DFT results

When Zn2Sn3Ta2O13 [P-1] is calculated with r2SCAN, the ρ_calc is 7.44 g/cm³, the energy relative to competing phases is 27 meV per atom and the cohesion energy is 5.51 eV per atom.
We ran r2SCAN on Mn5Co24 [I-43m] and found that its net spin moment is 2.14 Bohr magnetons per atom.
We ran r2SCAN on TiNbTc [I4mm] and found that its bulk modulus K is 191 GPa.
We ran r²SCAN+rVV10 on MgBe4TeSe4 [P21] and found that its ρ_calc is 4.25 g/cm³ and its cohesion energy is 3.98 eV per atom.